{"formula": "Cl6 Mn1 Rh1", "sg": "C2", "case": "ultrathin sheet, 1 layer thick", "xc": "MS-PBEl", "electron affinity χ [eV]": 6.0}
{"formula": "Ag1 Ba1 Bi1 Se3 (010) surface", "sg": "P2_1/m", "case": "8.5 Å thin film", "xc": "HSE", "electron affinity χ [eV]": 3.2}
{"formula": "AgIBr2", "sg": "C2/m", "case": "(100) surface, 14.7 Å film", "xc": "PBEsol+D3(BJ)", "electron affinity χ [eV]": 5.4}
{"formula": "Se3 Sn2 Sr1 (10-10) surface", "sg": "P-3m1", "case": "14.8 Å thin film", "xc": "HSE", "electron affinity χ [eV]": 3.9}